{"compound": "Y2Ge3", "space_group": "Immm", "system": "(001) surface, 4.2 Å film", "method": "optB88-vdW", "work function [eV]": 1.8}
{"compound": "Pd8AuIn2", "space_group": "Immm", "method": "PBEsol", "volume [Å³ per atom]": 16}
{"compound": "Mg2ScPd", "space_group": "#216", "system": "(110) surface plane, 9.4 Å thick film", "method": "r2SCAN", "surface energy [J/m²]": 1.0}
{"compound": "Ti3Pd2Al2", "space_group": "#166", "system": "neutral vacancy on the titanium sublattice (V_Ti) (next to 6 Al, 6 Pd and 2 Ti), calculated in a cell of 28 atoms", "method": "PBEsol", "density of states within about 0.4 eV of the Fermi level [states/eV per atom]": 0.825, "spin polarisation near the Fermi level [%]": 8.56, "net spin moment of the cell [μB]": 6.528, "largest spin moment on one atom [μB]": 1.022}
{"compound": "Ba4AgZn", "space_group": "#123", "system": "substitutional palladium on the silver site (Pd_Ag), Pd doping level: 25%", "method": "PBEsol", "density of states within about 0.4 eV of the Fermi level [states/eV per atom]": 0.992}
{"compound": "VNi2Ga", "space_group": "Fm-3m", "method": "r2SCAN", "density of states within about 0.4 eV of the Fermi level [states/eV per atom]": 0.859}
{"compound": "Ag2GeS3", "space_group": "Cmc21", "system": "Br substituting for S (next to 1 Ge), 1 in 24", "method": "PET-OMAD-S (machine-learned potential)", "substitution energy [eV]": 0.1}
{"compound": "diantimony triselenide", "space_group": "#12", "measured": "Sb2Se3 (phase not stated): band gap 1.2 eV (direct, approximate)", "method": "r2SCANh", "computed band gap [eV]": 0.4}
{"compound": "HfPtNiZn", "space_group": "#216", "method": "LDA", "formation energy [eV per atom]": -0.7}
{"compound": "BaCu2Al", "space_group": "#59", "system": "(010) surface plane, 10.4 Å thick film", "method": "HSE06", "work function [eV]": 3.2}
{"compound": "ScIrAl2", "system": "film with its surfaces parallel to the (001) planes, thickness ≈ 14 Å, indices referred to the ordered cell, Tl substituted for the outermost Al", "method": "rev-vdW-DF2", "computed band gap [eV]": 0.0}
{"compound": "Ga3AlN3As", "space_group": "Cm", "system": "Zn substituting for Al (site 1 of 2), 1 in 4", "method": "HISS", "density of states within about 0.4 eV of the Fermi level [states/eV per atom]": 0.040}
{"compound": "MgYSn2", "space_group": "#121", "system": "neutral magnesium self-interstitial (Mg_i), calculated in a cell of 32 atoms", "method": "BLYP", "density of states within about 0.4 eV of the Fermi level [states/eV per atom]": 0.307}
{"compound": "LiH2N", "space_group": "C2/c", "system": "sheet, 1 layer", "method": "LDA", "computed band gap [eV]": 2.8}
{"compound": "CsRbHgTe", "space_group": "#216", "system": "neutral tellurium antisite on the mercury site (Te_Hg), calculated in a cell of 32 atoms", "method": "r2SCAN", "net spin moment of the cell [μB]": 2}
{"compound": "Y6In2C", "space_group": "#225", "system": "substitutional nitrogen on the carbon site (N_C), substitution level 1/4", "method": "r2SCAN", "substitution energy [eV]": -1.9}
{"compound": "Rh5NiIn6", "space_group": "P2/m", "system": "(001) surface, 20.5 Å film", "method": "r2SCAN+rVV10", "work function [eV]": 4.7}
{"compound": "PtAg3", "space_group": "#12", "system": "(010) surface plane, 5.7 Å thick film", "method": "HSE06", "remark": "doubtful: it includes the strain energy of another functional's geometry", "surface energy [J/m²]": 1.1}
{"compound": "FeAlGe", "space_group": "#107", "system": "neutral aluminum antisite on the germanium site (Al_Ge), calculated in a cell of 27 atoms", "method": "r2SCAN", "mean outward shift of the defect site's first shell of neighbours [Å]": 0.012, "largest shift of a host atom [Å]": 0.053}
{"compound": "Ru5Pt3Al8", "space_group": "Pm-3m", "method": "PBEsol", "computed band gap [eV]": 0.0}
{"compound": "Ti2TaCo8Al", "space_group": "#25", "system": "substitutional niobium on the titanium site (Nb_Ti) (next to 2 Al, 12 Co and 2 Ti), substitution level 1/4", "method": "r2SCAN", "remark": "doubtful", "density of states within about 0.4 eV of the Fermi level [states/eV per atom]": 0.994, "spin polarisation near the Fermi level [%]": -23.01, "net spin moment of the cell [μB]": 17.88, "largest spin moment on one atom [μB]": 1.467}
{"compound": "Al5P3AsSb", "space_group": "R3m", "system": "(11-20) surface, 4.0 Å film", "method": "r2SCAN", "ionization potential [eV]": 5.9}
{"compound": "Y4SiSb2", "space_group": "#122", "system": "substitutional titanium on the yttrium site (Ti_Y), substitution level 1/16", "method": "SevenNet-0 (machine-learned potential)", "substitution energy [eV]": 1.3}
{"compound": "BaAg5Ga2", "space_group": "#71", "method": "PET-OMAD-S (machine-learned potential)", "volume [Å³ per atom]": 20}